1. lithium aluminum telluride (LiAlTe2) (space group P3m1, no. 156): r²SCAN highest zone-centre vibration of the computed cell 361.4 cm⁻¹
2. Rb2V2Br3Cl3 (space group Pm, no. 6): GGA-PBEsol (remark: not the ground state) highest zone-centre vibration of the computed cell 324.2 cm⁻¹
3. Pd5Co (space group P4/mmm, no. 123), at the lattice parameters of Rh5Co: PET-OMat-S (machine-learned potential) highest zone-centre vibration of the computed cell 279.1 cm⁻¹
4. Al2Si2O7 (space group C2/m): r²SCAN highest zone-centre vibration of the computed cell 1276 cm⁻¹
5. TiSn3O8 (space group Immm, no. 71): GGA-PBEsol highest zone-centre vibration of the computed cell 744.0 cm⁻¹, energy of mixing from SnO2 and TiO2 in the P42/mnm structure 25.59 meV/atom
6. TiPdPtTe3Se3 (space group R3, no. 146): r2SCAN+rVV10 highest zone-centre vibration of the computed cell 264.1 cm⁻¹
7. Cu2NiCo (space group P4/mmm, no. 123): EAM (force field) highest zone-centre vibration of the computed cell 307.1 cm⁻¹
8. PbGeP2 (space group I-42d, no. 122): HSE highest zone-centre vibration of the computed cell 388.5 cm⁻¹